DFT results

amorphous InGaZnO4 (cooled at 270 K/ps), In atom (bonded to 6 O; 3.82 Å from the defect) at an O vacancy holding one H (charge -1; as H on metal; the missing O was bonded to 2 In and 1 Ga; nearest metals In at 1.8 Å, Ga at 2.1 Å, In at 2.4 Å, In at 3.5 Å and Ga at 3.5 Å); LAK on r²SCAN geometries (remark: such values missed their lab check, which had only other elements; a learned potential made the glass; it may ionize in a larger cell; metals trap two of the electrons, and in HSE06 such forms are almost never as stable as charge +1); ¹¹⁵In quadrupolar coupling constant C_Q: 223 MHz